OH-terminated a-InGaZnO$_4$, 6.9 OH/nm², etch step *In + *OH + HF(g) + NH3(g) → *In-F + H2O(g) + NH3(g) (HF turning OH into H2O, with NH3 as the proton's relay, with its F going to In), cell area 1.16 nm²; rev-vdW-DF2//r2SCAN+rVV10 (remark: not checked against measurements; one patch of a glass that a learned potential made; other bonds change too; the surface is metastable, as it has a lower form); reaction energy (from the separated reactants to the separated products) -0.18 eV
polar o-phase (Pca21) ZrO$_2$ (110) film with 8 layers of metal ions and vacuum on both sides, bulk spontaneous polarization along [001], 2×1 surface supercell, clean faces; r2SCAN+rVV10 (remark: the same calculation in HSE06 missed its lab check; the k-mesh can miss a band edge); ionisation energy (from the bulk band edge, mean of both faces) 6.11 eV
4H-SiC (space group P63mc), Cl on C's site next to interstitial H, in its lowest form at each charge; HSE (remark: not checked against measurements); change in formation energy at a hydrostatic volume change of -1.5% (charge +2, Fermi level at the valence band top) 288 meV; change in formation energy at a hydrostatic volume change of +1.5% (charge +2, Fermi level at the valence band top) -282 meV; change in formation energy at -2% biaxial strain in the (001) plane (charge +2, Fermi level at the valence band top) 857 meV; change in formation energy at +2% biaxial strain in the (001) plane (charge +2, Fermi level at the valence band top) -523 meV; change in formation energy at -1% strain under uniaxial stress along [100] in the most favourable orientation (charge +2, Fermi level at the valence band top) 265 meV; change in formation energy at +1% strain under uniaxial stress along [100] in the most favourable orientation (charge +2, Fermi level at the valence band top) -73 meV
amorphous Si2N2O with 1.7 NH2, 3.4 OH and 3.4 NH per nm², C atom (in C2H4O; bonded to 3 H and C) of reacted MeCHO (turned into C2H6NO (with NH2 from the slab, on Si)), areal coverage of 0.85 per square nanometer; PBEsol ΔSCF on r2SCAN+rVV10 geometries (remark: its lab check passed, but had no case like this; one small patch, and a learned potential made the glass; the surface is metastable, as it has a lower form; other products may be lower); core-level C 1s binding energy (from the vacuum level of the adsorbate-free surface, calibrated to one measured line) 290.12 eV
WF6 adsorbed on fluorinated bixbyite Y2O3(111), with 3.1 bridging F per nm², coverage 0.52 per nm², intact; RPBE-D3//r2SCAN+rVV10 (remark: not checked against measurements); adsorption energy (negative if bound) -1.60 eV
near-interface Ga dangling bond with three N back-bonds at SiO$_2$/GaN(1-100), 0.7 Å into the GaN from interface 1, total charge 0, reaction: Ga• + H2 → Ga-H + H; r²SCAN (remark: one path at one site in one model; a doubtful saddle; no saddle lies above both ends; not checked against measurements); energy of the transition state relative to the neutral dangling bond alone and H2 in the gas 1.34 eV
bare Mo(110), reaction Hf(OiPr)4 → Hf(OiPr)3* + OiPr* (Hf(OiPr)4 = tetraisopropoxohafnium), 1.54 nm² cell; r2SCAN+rVV10 (remark: not checked against measurements); reaction energy (from the separated reactants to the adsorbed products, with the surface annealed) -3.97 eV
V_O+H complex in a-InGaO with In:Ga = 3:1; HSE (remark: a learned potential made the glass; not checked against measurements; the RPA puts such levels lower in energy; leaves out sites that trap nothing; some of its traps are shallow in r2SCAN, and may ionise in a larger cell); standard deviation over sites of the transition level (+1/-1) 0.34 eV; standard deviation over sites of the transition level (+1/-1, after any downhill hop at each charge) 0.37 eV